{"compound": "hexagonal zirconium diboride", "space_group": "P6/mmm", "system": "Fe diffusion via vacancies, substitutional on the Zr site, paired with a Zr vacancy, chemical potentials limited by the elemental phases or spontaneous vacancy formation, competing compounds neglected", "method": "PBEsol on r2SCAN geometries", "remark": "the same calculation in r2SCAN missed its lab check; may not be converged with the cell's size; diffusion in real samples may be far faster", "activation energy of diffusion with equilibrium vacancies (Zr-rich) [eV]": 10.46, "activation energy of diffusion with equilibrium vacancies (B-rich) [eV]": 7.22}
{"compound": "antipolar Pbca-HfO₂ with 3.12% O-site vacancies that are not charge-compensated", "system": "epitaxially constrained to the polar phase's +2% biaxially strained (111) plane, in its own most stable orientation, Hf₃₂O₆₂ cell", "method": "r2SCAN+rVV10", "mean Bader charge of Hf [e]": 2.65, "mean Bader charge of O [e]": -1.37}
{"compound": "α-cristobalite SiO2(101) with 4.9 single silanols per nm²", "system": "C atom (in a molecule with no bond to the surface; bonded to 3 H and C; one of 2 alike) of intact adsorbed HNEt2, coverage 0.61 per nm²", "method": "r2SCAN ΔSCF on r2SCAN+rVV10 geometries", "remark": "not checked against measurements; at best metastable, as a reacted form is lower", "core-level C 1s binding-energy shift (relative to C bonded to 3 H and C in gaseous HNEt2) [eV]": -0.05, "initial-state part of the C 1s shift (relative to C bonded to 3 H and C in gaseous HNEt2) [eV]": 0.63, "final-state (screening) part of the C 1s shift (relative to C bonded to 3 H and C in gaseous HNEt2) [eV]": -0.68}
{"compound": "non-crystalline In-Ga oxide of metal composition In:Ga = 2:1", "system": "O atom (neighbours Ga at 1.90 Å (which has 5 O), Ga at 2.01 Å (5 O), In at 2.10 Å (6 O), In at 2.33 Å (6 O)), melt-quench model no. 8, without defects, 1 eV smearing, energy calibration from the experimental ZnO peak position", "method": "r2SCAN with half a core hole", "remark": "such values missed their lab check; a learned potential made the glass", "onset of the O K-edge absorption (where the cross-section reaches 0.25 Mb) [eV]": 532.45, "centroid of the O K-edge absorption (over 528 to 548 eV) [eV]": 539.02, "peak energy of the O K-edge absorption (1st of 3 peaks) [eV]": 534.8, "peak energy of the O K-edge absorption (2nd of 3 peaks) [eV]": 541.6, "peak energy of the O K-edge absorption (3rd of 3 peaks) [eV]": 547.1}
{"compound": "a-InGaZnO (In:Ga:Zn = 1:1:2)", "system": "O atom (bonded to 2 In and 2 Zn; 3.11 Å from the defect) at an O vacancy holding one H (charge -1; as H on metal; the missing O was bonded to 2 In and 2 Zn; nearest metals Zn at 1.9 Å, In at 2.1 Å, Zn at 2.7 Å, In at 3.0 Å and Ga at 3.2 Å)", "method": "r2SCAN", "remark": "such values missed their lab check; a learned potential made the glass; metals trap two of the electrons, and in HSE06 such forms are almost never as stable as charge +1", "quadrupole coupling C_Q of ¹⁷O [MHz]": 1.54, "field-gradient asymmetry η": 0.23}
{"compound": "an intermediate of the gas-phase ligand exchange PtH(MeCp)(CH3)2 + AlH3 → PtH2(MeCp)(CH3) + AlH2(CH3)", "system": "singlet, with both the old and the new bonds", "method": "r2SCAN-D4//ωB97X-D3(BJ)", "remark": "not checked against measurements", "enthalpy at 298 K relative to the separated reactants [kJ/mol]": -54.4}
{"compound": "alpha-alumina", "space_group": "R3̄c", "system": "Cl_O-La_Al pair, charge state +1", "method": "r2SCAN", "Bader charge of O (one atom 3.2 Å from the defect's centre) [e]": -1.56, "Bader charge of O (one atom 3.3 Å from the defect's centre) [e]": -1.67, "Bader charge of O (mean over 2 atoms 3.5 Å from the defect's centre) [e]": -1.67, "Bader charge of O (one atom 3.7 Å from the defect's centre) [e]": -1.67, "Bader charge of O (one atom 3.8 Å from the defect's centre) [e]": -1.66, "Bader charge of O (one atom 3.9 Å from the defect's centre) [e]": -1.66}
{"compound": "hexagonal molybdenum monocarbide", "space_group": "P6̄m2", "system": "Cr diffusion via vacancies, replacing molybdenum, with a molybdenum-site vacancy as its partner", "method": "r2SCAN", "Bader charge of Cr (in the lowest state) [e]": 1.19, "magnetic moment of Cr (in the lowest state) [μB]": 0, "relaxation volume (in the lowest state) [Å³]": -5.9, "shortest Cr-C distance (in the lowest state) [Å]": 2.04}